As measured, ZnAl2Se4 (I-4) has a band gap of 3.5 eV (single crystal, 298 K). According to PBE+D3(BJ), tetragonal ZnAl2Se4 (space group I-4) has a computed widest band gap in the vicinity of the Fermi level of 2.260 eV and a computed E_gap (HOMO-LUMO) of 2.260 eV.
At the PBEsol level, a (110)-oriented orthorhombic Ti2N2O surface (space group Cmc21) (thickness t = 15.4 Å) shows an EA of 2.59 eV.
According to MACE-MPA-0 (machine-learned potential), rhombohedral InGaAl2O6 (space group R3) (remark: doubtful: the cell and its end members may not have kept one structure) has an energy relative to the composition-weighted average of GaAlO3 and InAlO3 in their R3c forms of 15.21 meV atom⁻¹.
According to r2SCAN, a (11-20)-oriented hexagonal CaCdGeP2 surface (space group P63mc) (thickness t = 7.9 Å) has an EA of 4.66 eV.
According to PBEsol, a (11-20)-oriented trigonal MgZnO2 surface (space group P3m1) (thickness t = 8.2 Å) has an ionization potential (IP) of 5.76 eV.
At the LDA level, a (110)-oriented tetragonal YScN2 surface (space group P4/mmm) (thickness t = 4.7 Å) (remark: doubtful: it includes the strain energy of another functional's geometry) shows a surface formation energy of 1.24 J m-2.
According to PBEsol, the (0001) surface of beta-Ge3N4 (space group P63/m) (4.6 Å film) has a computed electronic band gap of 0.47 eV.
According to PBE, a (11-20)-oriented trigonal Mg2SSe surface (space group P3m1) (thickness t = 6.2 Å) has a surface formation energy of 0.50 J m-2.